isobutene adsorbed on α-cristobalite SiO2(101) with 4.9 single silanols per nm², coverage 0.61 × 10¹⁴ cm⁻², molecular state; r2SCAN+rVV10; shortest adsorbate-surface C(ads)···H(surf) contact (non-bonded) 2.11 Å